HSE06 gives monoclinic NbW2 (space group No. 12) (remark: without LO-TO splitting) a highest-frequency Γ mode without LO–TO splitting of 266 cm-1.
PBEsol gives Mg4ZrSnO8 (space group P2/m) a static dielectric constant κ of 14.4.
PBEsol gives CuSnO3 (space group Pnma) a softest optical mode frequency at q = 0 (negative if unstable) of -167.7 cm-1.
PBEsol predicts that cubic Bi2Pt (space group No. 225) (remark: doubtful) has a Fermi velocity averaged over the Fermi surface of 8.021 10⁵ m/s.
HSE06 gives rhombohedral Mn (space group No. 166) ((0001)-plane biaxial strain: +2%, cell clamped out of plane) a softest optical mode frequency at q = 0 (negative if unstable) of -46.12 cm-1.
HSE12 gives orthorhombic W2CuRh (space group No. 25) a computed band-gap energy of 0.00 eV.
r2SCAN+D3(BJ) gives KAgF2 (space group P63/mmc) (+1.5% biaxial strain in the (11-20) plane) a volume per atom of 16.2 Å^3/atom.
HISS predicts that orthorhombic ordered CdS0.75Te0.25 (space group No. 31) has a hole conductivity effective mass (directional harmonic mean) of 0.453 m_0.
PBEsol gives tetragonal Sc2AuAg3 (space group No. 99) a volume per atom of 18.0 Å^3/atom.
r2SCAN gives cubic Cs2KMoI6 (space group No. 225) (remark: without LO-TO splitting) a highest-frequency Γ mode without LO–TO splitting of 183 cm-1.
HISS gives cubic YZrIn2 (space group No. 225) a softest optical mode frequency at q = 0 (negative if unstable) of 117.5 cm-1.
rVV10 gives orthorhombic LaSbS2F2 (space group No. 31) a volume per atom of 19.8 Å^3/atom.